DFT results

free-standing ZrO$_2$ slab (parent phase: monoclinic P21/c, orientation: (010), cation layers: 6), 2×1 cell, bare by PBEsol on r2SCAN+rVV10 geometries (remark: not checked against measurements) -> E$_{surf}$ (mean of both faces) 1.33 J/m2, relative energy ΔE referenced to monoclinic P21/c bulk 371.0 meV per cation, unsigned vacuum potential jump ΔV$_{vac}$ between opposite faces 0.00 eV
a free-standing (001) film of 4 cation layers cut from polar orthorhombic (Pca21) Hf0.5Zr0.5O2, polar axis c, Hf and Zr in alternate planes, with 1 × (F⁻ added on the positive face and O replaced by F on the negative face) per 26 Å² cell by LDA on r2SCAN+rVV10 geometries (remark: not checked against measurements) -> E$_{surf}$ (mean of both faces, relative to the crystal and free HF and H2O at 0 K) 1.16 J/m2, energy measured from bulk monoclinic (P21/c) and reservoirs of free HF and H$_2$O at 0 K 520.9 meV per cation, ΔE$_{bulk}$ of the parent phase relative to the m-phase (P21/c) 43.9 meV per cation, vacuum level offset ΔE$_{vac}$ (positive polar face minus negative polar face) -0.96 eV